Computed values

[r²SCAN] amorphous InGaZnO4 of low density (5.53 g/cm³), In atom (bonded to 6 O; 3.56 Å from the defect) at an O vacancy holding one H (charge +1; as H on metal; the missing O was bonded to 1 In, 1 Ga and 1 Zn; nearest metals Zn at 1.9 Å, In at 2.1 Å, Ga at 2.7 Å, Zn at 3.4 Å and Zn at 3.4 Å) (remark: such values missed their lab check, which had only other elements; a learned potential made the glass; includes a lasting rearrangement of the glass; the sign means little, as η is near 1): quadrupole coupling constant C_Q of ¹¹⁵In = -192 MHz, asymmetry parameter of the nuclear quadrupole interaction = 0.99